## Zr5Sn4 (P6_3/mcm, No. 193)
r2SCAN results
root-mean-square displacement of zirconium along the c axis at 298 K: 0.073 Å
square root of the mean-square displacement (MSD) of Zr along an axis normal to c at 298 K: 0.074 Å
root-mean-square displacement of tin along the c axis at 298 K: 0.077 Å
square root of the mean-square displacement (MSD) of Sn along an axis normal to c at 298 K: 0.072 Å